Computed values

Calculations on gaseous OsOF2 (name: difluorooxoosmium) with ωB97X-D3(BJ) yield a R_Os–O of 1.622 angstrom, an osmium–fluorine distance (centre to ligand) of 1.848 angstrom, a bond angle ∠(F–Os–F) of 106 ° and a F-Os-O bond angle of 127 °.
With ωB97X-D3(BJ), we obtain for gaseous OsO2F2⁻ (doublet, anion of: difluorodioxoosmium) an osmium–oxygen distance (centre to ligand) of 1.696 angstrom, an osmium–fluorine distance (centre to ligand) of 1.960 angstrom, a bond angle ∠(F–Os–F) of 77 °, a θ_min(F–Os–O) of 87 °, a largest angle subtended at Os by F and O of 164 ° and a bond angle ∠(O–Os–O) of 110 °.